## beta-gallium(III) oxide (C2/m, #12), Fe$_{i}$
r2SCAN with HSE06 band edges results
remark: a lower state may be missing; an unsure finite-size correction; such peaks were too low in GaN
E$_{em}$ (radiative h⁺ capture, initial charge +2): 1.06 eV

## 4H-silicon carbide, W$_{C}$, at the 2b Wyckoff position with 4 Si nearest neighbours, average distance 1.88 Å
r2SCAN with HSE06 band edges results
remark: such peaks were too low in GaN
emission peak energy for radiative electron capture in charge state +2: 1.06 eV

## HZO (Cmmm, #65), Mg$_{Zr}$
r2SCAN with HSE06 band edges + a polaron self-interaction correction results
remark: such peaks were too low in GaN
emission peak energy for radiative electron capture in charge state -1: 2.96 eV

## cuprite (copper(I) oxide), P$_{O}$
r2SCAN with HSE06 band edges results
remark: such peaks were too low in GaN; this method missed its lab check on levels
E$_{em}$ (radiative h⁺ capture, initial charge -1): 1.02 eV

## ferroelectric lithium tantalate (R3c, #161), B$_{O}$
r2SCAN with HSE06 band edges results
remark: such peaks were too low in GaN
E$_{em}$ (radiative h⁺ capture, initial charge +3): 1.25 eV

## ferroelectric orthorhombic hafnia, Se$_{O}$, Wyckoff 4a site, coordinated by 3 Hf and 1 O, mean neighbour distance 2.21 Å
r2SCAN with HSE06 band edges results
remark: such peaks were too low in GaN
emission peak energy for radiative electron capture in charge state +2: 1.51 eV

## B4C (Cm), interstitial Cu
r2SCAN with HSE06 band edges results
remark: a lower state may be missing; such peaks were too low in GaN
E$_{em}$ (radiative h⁺ capture, initial charge -1): 1.73 eV

## rhombohedral molybdenum disulphide, Si$_{i}$
r2SCAN+rVV10 with HSE06 band edges results
remark: a lower state may be missing; such peaks were too low in GaN
E$_{em}$ (radiative h⁺ capture, initial charge 0): 0.58 eV

## disilicon dinitride oxide (Cmc2$_1$, #36), H$_{N}$
r2SCAN with HSE06 band edges results
remark: such peaks were too low in GaN
emission peak energy for radiative electron capture in charge state +2: 2.60 eV

## rutile magnesium fluoride, Mo$_{Mg}$
r2SCAN with HSE06 band edges results
remark: an unsure finite-size correction; such peaks were too low in GaN
emission peak energy for radiative electron capture in charge state +2: 5.16 eV

## zinc-blende GeSi (F-43m), Gd on Ge's site
r2SCAN with HSE06 band edges results
remark: not converged with the cell's size; a charge may not be stable; such peaks were too low in GaN; this method missed its lab check on levels
emission peak energy for radiative electron capture in charge state 0: 0.51 eV

## ZrO2 (P42/nmc), Al on Zr's site
r2SCAN with HSE06 band edges results
remark: such peaks were too low in GaN; this method missed its lab check on levels
emission peak energy for radiative electron capture in charge state 0: 2.91 eV

## quartz-type germania, Hf$_{Ge}$
r2SCAN with HSE06 band edges + a polaron self-interaction correction results
remark: such peaks were too low in GaN
emission peak energy for radiative electron capture in charge state +1: 2.60 eV

## 2H-tungsten disulphide (P6$_3$/mmc, #194), Ag$_{W}$
r2SCAN+rVV10 with HSE06 band edges results
remark: a lower state may be missing; such peaks were too low in GaN
E$_{em}$ (radiative h⁺ capture, initial charge -2): 1.16 eV

## wurtzite BeO (P63mc), N on O's site
r2SCAN with HSE06 band edges results
remark: such peaks were too low in GaN; this method missed its lab check on levels
emission peak energy for radiative electron capture in charge state 0: 5.26 eV

## wurtzite AlN (P63mc), interstitial Fe
r2SCAN with HSE06 band edges results
remark: a lower state may be missing; such peaks were too low in GaN
E$_{em}$ (radiative h⁺ capture, initial charge 0): 2.52 eV

## zinc-blende InP (F-43m), Bi on In's site
r2SCAN+rVV10 with HSE06 band edges results
remark: such peaks were too low in GaN
E$_{em}$ (radiative h⁺ capture, initial charge 0): 0.55 eV

## α-aluminum oxide, Mo$_{Al}$
r2SCAN with HSE06 band edges results
remark: such peaks were too low in GaN
emission peak energy for radiative electron capture in charge state +1: 3.45 eV

## gallium aluminum nitride GaAl$_7$N$_8$ (Cm, #8), Ta$_{Al}$, ordered compound, not a random alloy, Wyckoff site 4b, 4 × N at d$_{avg}$ = 1.89 Å
r2SCAN with HSE06 band edges results
remark: such peaks were too low in GaN
E$_{em}$ (radiative h⁺ capture, initial charge +1): 2.60 eV

## alpha-GeTe (R3m), Al on Ge's site
r2SCAN+rVV10 with HSE06 band edges results
remark: a charge may not be stable; such peaks were too low in GaN; this method missed its lab check on levels
E$_{em}$ (radiative h⁺ capture, initial charge -1): 0.31 eV

## rutile TiO2 (P42/mnm), Bi on Ti's site
r2SCAN with HSE06 band edges results
remark: such peaks were too low in GaN; this method missed its lab check on levels
emission peak energy for radiative electron capture in charge state 0: 0.99 eV

## zinc blende gallium(III) phosphide (F$\bar{4}$3m, #216), H$_{P}$
r2SCAN with HSE06 band edges results
remark: such peaks were too low in GaN
emission peak energy for radiative electron capture in charge state +2: 1.06 eV

## boron nitride (F$\bar{4}$3m, #216), Ti$_{B}$
r2SCAN with HSE06 band edges results
remark: such peaks were too low in GaN; this method missed its lab check on levels
E$_{em}$ (radiative h⁺ capture, initial charge 0): 3.14 eV

## zircon-type hafnium orthosilicate, P$_{O}$
r2SCAN with HSE06 band edges results
remark: such peaks were too low in GaN; this method missed its lab check on levels
E$_{em}$ (radiative h⁺ capture, initial charge -1): 3.17 eV

## 2H-tungsten diselenide (P6$_3$/mmc, #194), Ca$_{W}$
r2SCAN+rVV10 with HSE06 band edges results
remark: such peaks were too low in GaN
E$_{em}$ (radiative h⁺ capture, initial charge -2): 1.01 eV

## wurtzite gallium(III) nitride (P6$_3$mc, #186), Al$_{i}$
r2SCAN with HSE06 band edges results
remark: a lower state may be missing; such peaks were too low in GaN
E$_{em}$ (radiative h⁺ capture, initial charge +1): 0.85 eV

## hexagonal lanthana (P$\bar{3}$m1, #164), N$_{i}$
r2SCAN with HSE06 band edges results
remark: a lower state may be missing; such peaks were too low in GaN
emission peak energy for radiative electron capture in charge state 0: 1.61 eV

## beta-silicon nitride, Hf$_{Si}$
r2SCAN with HSE06 band edges results
remark: such peaks were too low in GaN
E$_{em}$ (radiative h⁺ capture, initial charge -1): 3.55 eV